[HSEsol] tetragonal Ti2In5 in P4/mbm, (100)-oriented surface, 14.9 Å thick film (remark: doubtful: it includes the strain energy of another functional's geometry): surface energy = 1.37 J/m2
[r2SCAN meta-GGA] orthorhombic HgZn4S3Se2 in Imm2, (100)-oriented surface, 7.9 Å thick film: surface energy = 0.41 J/m2
[r2SCAN meta-GGA] cubic YTiF6 in Fm-3m, (001)-oriented surface, 4.1 Å thick film (remark: doubtful: the reference from which the result counts may be unsound): surface energy = 0.65 J/m2
[DFT (PBEsol)] MgAu3Zn4 in C2/m, (010) surface, 7.3 Å film: surface energy = 1.19 J/m2
[r2SCAN+SOC] tetragonal SrMg2PtIn in I4mm, (100)-oriented surface, 6.6 Å thick film (remark: doubtful: it includes the strain energy of another functional's geometry): surface energy = 0.86 J/m2
[SCAN+rVV10] trigonal Sr2CdO3 in P-3m1, (10-10)-oriented surface, 6.1 Å thick film (remark: doubtful: it includes the strain energy of another functional's geometry): surface energy = 1.41 J/m2
[r2SCAN+D3(BJ)-ATM] RbLiPdF6 in P312, (11-20) surface, 10.5 Å film: surface energy = 0.97 J/m2
[DFT-LDA] tetragonal SrPdNiSb2 in P4/nmm, (100)-oriented surface, 6.8 Å thick film (remark: doubtful: it includes the strain energy of another functional's geometry): surface energy = 1.07 J/m2